First-principles data

1. the gas-phase dissociative electron attachment e⁻ + GaCl3(py) → GaCl2(py) + Cl⁻, py: pyridine: r2SCAN-D4//ωB97X-D3(BJ) (remark: not checked against measurements) Eth (thermochemical, 0 K) 0.85 eV